Computed values

Task: estimate the r²SCAN+rVV10 result for C11H8Fe2O7S2 (P-1).
Answer: volume 12.0 Å³ per atom